Computed values

Within PBEsol, HgCdMgSe3 (Imm2, #44) is found to have a lowest optical-branch frequency at the BZ center (negative for an imaginary mode) of 27.95 cm^-1, a Tr(κL)/3 at 300 K of 1.618 W m⁻¹ K⁻¹ and an average lattice thermal conductivity of the isotopically pure crystal at 300 K of 1.637 W m⁻¹ K⁻¹.

Within OFR2, Mo5Sc (C2/m, #12) (at 12 GPa) is found to have a near-Fermi-level density of states (DOS, window half-width ≈ 0.2 eV) of 0.644 states/eV per atom.

SnPt2Rh (P4/mmm, #123) was studied in PBEsol, where its cell volume per atom equals 15.6 A^3/atom.

Within HSE06, Fr6Te2SeS (P3, #143) (remark: without LO-TO splitting) is found to have a highest optical phonon frequency at Γ of 379 cm^-1.

Within PBEsol, Al2GaInP3As (Cm, #8) is found to have a low-frequency dielectric constant of 12.3.

Within r2SCAN, InVO3 (R-3, #148) is found to have a cell volume per atom of 11.4 A^3/atom.

Ga3AlSbAs3 (Pm) was studied in MACE-MPA-0 (machine-learned potential) (remark: without LO-TO splitting), where its highest optical phonon frequency at Γ equals 312 cm^-1.

Within PBEsol, Zn5Mg2Se2Te5 (R3m, #160) is found to have an electron effective mass m* of 0.12 m_e.

SnCa4N4 (P-1, #2) was studied in PET-OMat-S (machine-learned potential), where its modulus of rigidity (Hill average) equals 46.20 GPa, its VRH Young's modulus equals 117.1 GPa, its Poisson's ratio (Voigt–Reuss–Hill average) equals 0.268, its isotropic aggregate VP equals 6.329 km/s, its shear sound speed (polycrystalline) equals 3.565 km/s and its elastic Debye temperature θD equals 459.2 K.

Bi2TmO4Br (P4/mmm, #123) ((001) plane strained biaxially by +1.5%, remaining dimensions unchanged) was studied in PBEsol+U (remark: doubtful: the cells may be in different spin or electronic states, so their differences needn't come from the stated change), where its strain energy Es equals -127.2 meV/atom.

Pd2W (Immm, #71) (under biaxial strain of +3% in the (001) plane) was studied in AM05, where its cell volume per atom equals 15.0 A^3/atom.

AlInMgS4 (I-4, #82) was studied in PET-OMAD-S (machine-learned potential), where its cell volume per atom equals 23.4 A^3/atom.

RuMo3 (Pm-3n, #223) was studied in LDA, where its near-Fermi-level density of states (DOS, window half-width ≈ 0.2 eV) equals 1.111 states/eV per atom.

Within LAK, Al3PAs2 (P3m1) is found to have a cell volume per atom of 22.6 A^3/atom.

In4BP5 (R3m) was studied in r2SCAN, where its formation energy per atom equals -0.12 eV atom⁻¹.

WSiC2 (P63mc, #186) was studied in BEEF-vdW, where its cell volume per atom equals 11.8 A^3/atom.